DFT results

| Compound | Symmetry | System | Theory | Quadrupole splitting (QS) at the Ir site [mm/s] | Iridium electric field gradient (V$_{zz}$) [×10²¹ V/m²] | Asymmetry parameter of the electric field gradient at Ir |
|---|---|---|---|---|---|---|
| CrNi2Ir2 | Immm | 193Ir Mössbauer spectrum | DFT (r2SCAN) | -1.20 | -7.42 | 0.55 |